Simulation summary

1. TlGeCl3 (P212121): HSE06 with spin-orbit coupling where it matters, at 300 K density of states effective mass of holes calculated with the HSE06 hybrid functional 1.62 m₀
2. AgAl3As2S2 (Pmc21), carriers: holes: HSE06 with spin-orbit coupling where it matters, at 300 K density of states effective mass of holes calculated with the HSE06 hybrid functional 0.89 m₀
3. CuGa₃P₂Se₂ (P-4m2): HSE06 with spin-orbit coupling where it matters, at 300 K density of states effective mass of holes calculated with the HSE06 hybrid functional 0.68 m₀
4. AgInTe₃Zn (Cm): HSE06 with spin-orbit coupling where it matters, at 300 K density of states effective mass of holes calculated with the HSE06 hybrid functional 0.38 m₀
5. Be₂SSe (Pmc2₁): HSE06 with spin-orbit coupling where it matters, at 300 K density of states effective mass of holes calculated with the HSE06 hybrid functional 0.62 m₀
6. BeCdTe₂ (I-42d): HSE06 with spin-orbit coupling where it matters, at 300 K density of states effective mass of holes calculated with the HSE06 hybrid functional 0.57 m₀
7. SrMg2As2 (P-3m1): HSE06 with spin-orbit coupling where it matters, at 300 K density of states effective mass of holes calculated with the HSE06 hybrid functional 0.81 m₀
8. BrMgSbSr (R-3m): HSE06 with spin-orbit coupling where it matters, at 300 K density of states effective mass of holes calculated with the HSE06 hybrid functional 0.81 m₀
9. Cd₇MgTe₈ (F-43m): HSE06 with spin-orbit coupling where it matters, at 300 K density of states effective mass of holes calculated with the HSE06 hybrid functional 0.86 m₀
10. CH₃NH₃TlGe₂Cl₆ (P1), carriers: holes: HSE06 with spin-orbit coupling where it matters, at 300 K density of states effective mass of holes calculated with the HSE06 hybrid functional 0.97 m₀
11. Be3WN4 (I-42m): HSE06 with spin-orbit coupling where it matters, at 300 K density of states effective mass of holes calculated with the HSE06 hybrid functional 1.66 m₀
12. AgBHg₂S₄ (Pmn2₁): HSE06 with spin-orbit coupling where it matters, at 300 K density of states effective mass of holes calculated with the HSE06 hybrid functional 1.65 m₀
13. Al₂GeMgTe₃Zn (Pc), carriers: holes: HSE06 with spin-orbit coupling where it matters, at 300 K density of states effective mass of holes calculated with the HSE06 hybrid functional 0.47 m₀
14. Ag₂BaGeS₄ (I-42m): HSE06 with spin-orbit coupling where it matters, at 300 K density of states effective mass of holes calculated with the HSE06 hybrid functional 0.56 m₀
15. Cd₂Te₃Zn (Cc): HSE06 with spin-orbit coupling where it matters, at 300 K density of states effective mass of holes calculated with the HSE06 hybrid functional 0.68 m₀
16. Be₂MgTe₄Zn (P2₁): HSE06 with spin-orbit coupling where it matters, at 300 K density of states effective mass of holes calculated with the HSE06 hybrid functional 0.51 m₀
17. HMgP (Ama2): HSE06 with spin-orbit coupling where it matters, at 300 K density of states effective mass of holes calculated with the HSE06 hybrid functional 0.72 m₀
18. MgZn2BeTe4 (I-4): HSE06 with spin-orbit coupling where it matters, at 300 K density of states effective mass of holes calculated with the HSE06 hybrid functional 0.56 m₀
19. Mg₃S₂Se (Cmcm), carriers: holes: HSE06 with spin-orbit coupling where it matters, at 300 K density of states effective mass of holes calculated with the HSE06 hybrid functional 1.32 m₀
20. Al₂Se₃ (Imm2): HSE06 with spin-orbit coupling where it matters, at 300 K density of states effective mass of holes calculated with the HSE06 hybrid functional 1.56 m₀
21. ErRbS₂ (R-3m), carriers: holes: HSE06 with spin-orbit coupling where it matters, at 300 K (remark: without spin-orbit coupling) density of states effective mass of holes calculated with the HSE06 hybrid functional 1.74 m₀
22. CdMgS₄Zn₂ (Pmm2): HSE06 with spin-orbit coupling where it matters, at 300 K density of states effective mass of holes calculated with the HSE06 hybrid functional 1.92 m₀
23. AlCuSiTe₄ (Pc), carriers: holes: HSE06 with spin-orbit coupling where it matters, at 300 K density of states effective mass of holes calculated with the HSE06 hybrid functional 0.43 m₀
24. Ag2BeSiSe4 (Pc), carriers: holes: HSE06 with spin-orbit coupling where it matters, at 300 K density of states effective mass of holes calculated with the HSE06 hybrid functional 0.75 m₀
25. AgAl₂GaP₂S₂ (Pmc2₁), carriers: holes: HSE06 with spin-orbit coupling where it matters, at 300 K density of states effective mass of holes calculated with the HSE06 hybrid functional 0.89 m₀
26. Be₂CdMgTe₄ (Pc), carriers: holes: HSE06 with spin-orbit coupling where it matters, at 300 K density of states effective mass of holes calculated with the HSE06 hybrid functional 0.52 m₀
27. As₂CdSi (Pna2₁), carriers: holes: HSE06 with spin-orbit coupling where it matters, at 300 K density of states effective mass of holes calculated with the HSE06 hybrid functional 0.43 m₀
28. AlCNSi (Pmn2₁), carriers: holes: HSE06 with spin-orbit coupling where it matters, at 300 K density of states effective mass of holes calculated with the HSE06 hybrid functional 0.81 m₀
29. Pb3WN4 (I-43m): HSE06 with spin-orbit coupling where it matters, at 300 K density of states effective mass of holes calculated with the HSE06 hybrid functional 3.11 m₀
30. AlInP₂ (Pmn2₁): HSE06 with spin-orbit coupling where it matters, at 300 K density of states effective mass of holes calculated with the HSE06 hybrid functional 1.16 m₀
31. MgBe4Se2S3 (Imm2): HSE06 with spin-orbit coupling where it matters, at 300 K density of states effective mass of holes calculated with the HSE06 hybrid functional 1.16 m₀
32. CdAl2P4H4 (I-4), carriers: holes: HSE06 with spin-orbit coupling where it matters, at 300 K density of states effective mass of holes calculated with the HSE06 hybrid functional 1.35 m₀